Compound, Symmetry, Case, Method, Remark, Result
ZrBaP2, No. 166, "(11-20) face, 9.8 Å thick film", DFT (PBEsol), -, surface energy 0.96 J/m2
AlNiPt2Co2, -, "(110) slab, approx. thickness 8 Å, Cu instead of the outermost Al", DFT (r2SCAN), -, work function φ 5.02 eV
ordered W0.75Mo0.25C, -, "(100) slab, ~7 Å thick ({11-20} of the parent hexagonal lattice), outermost Mo replaced by Nb", mBEEF, -, work function φ 4.36 eV
SnZrSe4, No. 36, "free-standing 2D crystal, 1L nanosheet", MS-PBEl, -, calculated minimum direct energy gap 1.055 eV
In4CuCa, No. 11, "neutral In(Cu) defect, supercell of 24 atoms", hybrid DFT (HSE06), -, "near-Fermi-level density of states (DOS, window half-width ≈ 0.4 eV) 0.286 states/eV per atom"
Ge7Si5, No. 6, "neutral Ge(Si) defect (site 1 of 5), 24-atom host supercell, Ge-rich regime", DFT (PBEsol), -, defect formation energy 0.02 eV
Zn2Hg3MgS6, No. 8, "neutral V(S) defect (next to 3 Hg and 1 Zn), 36-atom cell, μi = μi(pure element)", hybrid DFT (HSE06), -, defect formation energy 1.78 eV
IrPdGe2, Pmn21, "(100) surface, 5.4 Å film", hybrid DFT (HSE06), doubtful: it includes the strain energy of another functional's geometry, surface energy 1.59 J/m2